Computed values

amorphous HfO2 surface bearing 6.7 OH groups per nm², reaction C6H6O3P* + H* → C6H6 + HO3P* at a full inhibitor layer of phenylphosphonic acid (bound by PhPO3H2 + OH* → PC6H5O3* + H* + H2O; 3.3 per nm²), 1.19 nm² cell; transition-state theory on rev-vdW-DF2//r2SCAN+rVV10 (remark: r2SCAN+rVV10 missed its lab check on layers' densities and losses; one patch of a glass that a learned potential made; other bonds change too); log kb (base 10, backward reaction, s⁻¹) at 250 °C 8.0; Ea for desorption of the gaseous product (Arrhenius, 250 °C) 0.34 eV; common logarithm of k_des in s⁻¹ for the volatile product at 250 °C 12.3
bare TiN(100) slab, tricarbonyl(trimethylenemethane)ruthenium adsorbed on a full inhibitor layer of diethyl sulfide (bound by Et2S → C2H5S* + C2H5*; 2.2 per nm²), less one molecule per cell,, 1.78 nm² cell; optB88-vdW//r2SCAN+rVV10 (remark: not checked against measurements); E_ads of the molecule (negative = bound) -1.16 eV
bare Cu(111), reaction HfCp2Me2 → HfC11H13* + CH3* (HfCp2Me2 = bis(cyclopentadienyl)dimethylhafnium) at a full inhibitor layer of butanethiol (bound by BuSH → C4H9S* + ½ H2; 6.1 per nm²), less one molecule per cell,, 1.48 nm² cell, gas at 10 Pa; transition-state theory on optB88-vdW//r2SCAN+rVV10 (remark: not checked against measurements; a surface atom is drawn up, over an unknown barrier; from a constrained structure, not a true saddle; the inhibitors move aside, over an unknown barrier; with estimated vibrations); log k (base 10, k in s⁻¹) for the surface reaction from the adsorbed state at 250 °C -39.9
clean Ru(0001), reaction Ru-[C4H10Si]* + HfCl4 → Ru-HfCl3* + [C4H10Si]Cl at a full inhibitor layer of butylsilane (bound by SiH3(nBu) → SiC4H10* + H2; 6.3 per nm²), 1.57 nm² cell, gas at 10 Pa; transition-state theory on optB88-vdW//r2SCAN+rVV10 (remark: not checked against measurements; from a constrained structure, not a true saddle; the final products' energy is unknown; the reference layer relaxed to a lower form; with estimated vibrations); log10 of net reaction events per site per second at 150 °C, disregarding competing reactions -58.3; log10 of net reaction events per site per second at 250 °C, disregarding competing reactions -47.3; log10 of net reaction events per site per second at 350 °C, disregarding competing reactions -39.8
amorphous SiO2 with 4.1 OH per nm², reaction Mo(CO)6 → Mo(CO)5* + CO at a full inhibitor layer of (dimethylamino)dimethyl(octyl)silane (bound by SiMe2(nOct)(NMe2) + H* → SiC10H23* + C2H7N; 2.8 per nm²), less one molecule per cell,, 1.45 nm² cell; ωB97M-V//r2SCAN+rVV10 (remark: not checked against measurements; one patch of a glass that a learned potential made; the reference layer relaxed to a lower form; the slab has a lower form); transition-state energy relative to the separated reactants 0.91 eV; activation energy Ea referenced to the adsorbed state 1.49 eV; change in transition-state energy on inhibition, inhibited minus uninhibited, most favourable site on each surface 0.70 eV; reaction energy from the separated reactants to the adsorbed products 0.23 eV; ΔEr for non-interacting reactants going to non-interacting products 0.40 eV
clean W(110), reaction [C5H4N]* + Mo(cht)(CO)3 → [C5H4N]Mo(cht)(CO)2* + CO (Mo(cht)(CO)3 = tricarbonyl(cycloheptatriene)molybdenum) at a full inhibitor layer of pyridine (bound by pyridine → C5H4N* + ½ H2; 4.7 per nm²), 1.48 nm² cell, gas at 10 Pa; transition-state theory on rev-vdW-DF2//r2SCAN+rVV10 (remark: not checked against measurements; a higher saddle may lie on the way; a spectator ligand has slipped on or left its metal; an unconfirmed saddle; with estimated vibrations); log k (base 10, k in s⁻¹) for the surface reaction from the adsorbed state at 250 °C -15.9